Computed values

AgHg$_2$AlTe$_4$ in I$\bar{4}$2m, #121 | GAM | bulk modulus B 29 GPa
TaVMn$_2$Ir$_2$Al$_2$ in P$\bar{4}$m2, #115, neutral antisite Al on the Mn sublattice ($\mathrm{Al_{Mn}}$), 32-atom cell | vdW-DF-cx | density of electronic states g(E) within roughly 0.4 eV on either side of the Fermi level 0.648 states/eV per atom
La$_6$Ga$_2$NO in I4/mmm, #139, La-site Ce ($\mathrm{Ce_{La}}$), 1 in 18 | mTASK | density of electronic states g(E) within roughly 0.4 eV on either side of the Fermi level 0.452 states/eV per atom | spin polarization P close to the Fermi level 9.00 % | net magnetic moment of the simulation cell (spin only) 1.025 μB | largest local spin magnetic moment μ$_{spin}$ 0.976 μB
Sc7GaN8 in C2/m, neutral Sc vacancy (site 2 of 4), 32-atom cell, from the pure elements | GGA-PBEsol (remark: doubtful) | energy of formation 9.59 eV
MgScGa in P$\bar{6}$2m, #189 | SG4 (remark: doubtful: it includes the strain energy of another functional's geometry) | E$_f$ -0.44 eV/atom
CaBSi in P$\bar{6}$m2, #187 | r²SCAN-L | density of electronic states g(E) within roughly 0.2 eV on either side of the Fermi level 0.326 states/eV per atom | mean Fermi speed 6.002 10⁵ m/s
W$_3$Mo$_2$Ni in Amm2, #38, (010) surface plane, 9.7 Å film | GGA-PBEsol | specific surface energy 3.39 J/m²
CoNi$_3$Al$_2$ in P4mm, #99, Al-site Ga ($\mathrm{Ga_{Al}}$) (next to 4 Co and 4 Ni), 1 in 8 | LDA (remark: doubtful) | net magnetic moment of the simulation cell (spin only) 0.000 μB
Pb$_3$Sn$_2$S$_5$ in Immm, #71, neutral Pb vacancy ($\mathrm{V_{Pb}}$) (site 2 of 2), 30-atom cell, from the pure elements | HSE06 (remark: doubtful: it includes the strain energy of another functional's geometry) | energy of formation 1.18 eV
ordered Sn$_{0.4375}$Ge$_{0.375}$Si$_{0.1875}$ in Pm, #6, neutral antisite Sn on the Si sublattice ($\mathrm{Sn_{Si}}$) (site 1 of 3), 32-atom cell, from the pure elements | BEEF-vdW (remark: doubtful: it includes the strain energy of another functional's geometry) | energy of formation 0.13 eV
Pt$_4$Ni$_3$Pd$_3$Cu$_2$ in I4/mmm, #139 | HSE06 (remark: doubtful) | E$_f$ -0.16 eV/atom
ordered In$_{0.2}$Ga$_{0.8}$P in R3m, #160, (11$\bar{2}$0) surface plane, 3.9 Å film | HISS | calculated E$_g$^dir 3.043 eV
Zr2Ni2Li in P4/mbm | GGA-PBEsol | atomic volume 16.3 Å^3/atom
Ag$_2$In$_2$GeO$_6$ in C2/m, #12, neutral In vacancy ($\mathrm{V_{In}}$), 33-atom cell, from the pure elements | r²SCAN+D3(BJ) | energy of formation 7.17 eV
Ga$_3$NPAs in P3m1, #156, neutral Ga vacancy ($\mathrm{V_{Ga}}$) (site 4 of 6), 36-atom cell | LDA | largest local spin magnetic moment μ$_{spin}$ 0.707 μB
MoNi$_3$Ga$_2$ in P4/mmm, #123 | r²SCAN | unit-cell edge length a 2.721 Å | lattice parameter c 9.909 Å | mass density 9.315 g/cc | average distance from each atom to its closest neighbor 2.509 Å | average nearest-neighbor distance around Mo (CN = 12) 2.663 Å
Ba5InSi2 in I4/mcm, neutral In vacancy, 32-atom cell | r²SCAN+rVV10 | density of electronic states g(E) within roughly 0.4 eV on either side of the Fermi level 0.731 states/eV per atom
Sr2AlNbO6 in Fm-3m, Zn substituting for Al, 1 in 4 | r²SCAN+D3(BJ) (remark: doubtful: it includes the strain energy of another functional's geometry) | ΔE$_{sub}$ 6.61 eV
MgMoF$_6$ in C2/m, #12 | HSE03 | calculated energy band gap 1.93 eV
HfNi$_2$Cu in I4/mmm, #139 | AM05 | density of electronic states g(E) within roughly 0.4 eV on either side of the Fermi level 0.412 states/eV per atom
PbSnSe$_2$ in R$\bar{3}$m, #166, (11$\bar{2}$0) surface plane, 4.3 Å film | LDA | calculated energy band gap 1.16 eV
TaIr$_2$ in I4$_1$/amd, #141 | PET-OMat-S (machine-learned potential) | lowest optical-branch frequency at the BZ center (negative for an imaginary mode) 47.64 cm⁻¹
CoAg2Cu in R3m | GGA-PBEsol | E$_f$ 0.26 eV/atom
SnMoSe$_4$, Se-site Te ($\mathrm{Te_{Se}}$) (next to 2 Mo and 1 Sn) in a sheet, 1 in 24 | SCAN+rVV10 (remark: doubtful) | E$_{vac}$ − E$_F$ 5.47 eV
TiV$_3$C$_2$P$_2$ in P3m1, #156 | r²SCAN (remark: doubtful: the average over energy may be far from the value at the Fermi level itself, and can even change the other way) | density of electronic states g(E) within roughly 0.4 eV on either side of the Fermi level 0.376 states/eV per atom
Pt5Ni3Ge7Si in Pm, Al substituting for Ge (site 7 of 7), 1 in 21 | PET-MAD-S 1.6 (machine-learned potential) | ΔE$_{sub}$ -0.85 eV
Al2GaB3N6 in P31m | LDA | atomic volume 8.1 Å^3/atom
Co3Ga4 in R-3m, (0001) surface, 6.4 Å film | GGA-PBEsol | E$_{vac}$ − E$_F$ 4.59 eV
rock salt indium arsenide | GGA-PBEsol | density of electronic states g(E) within roughly 0.4 eV on either side of the Fermi level 0.555 states/eV per atom
Ca$_6$PdBi$_2$, (10$\bar{1}$0) thin film, about 7 Å thick (on the ordered crystal's own axes), with Mg for the outermost Ca | r²SCAN (remark: doubtful) | E$_{vac}$ − E$_F$ 3.81 eV
Rb2PdAgF6 in I4/mmm, neutral Rb vacancy, 30-atom cell, from the pure elements | HSE06 (remark: doubtful: it includes the strain energy of another functional's geometry) | energy of formation 3.42 eV
Cd5S3Te2 in Cm, Sb substituting for Te, 1 in 6 | LDA (remark: doubtful) | net magnetic moment of the simulation cell (spin only) 0.000 μB | largest local spin magnetic moment μ$_{spin}$ 0.000 μB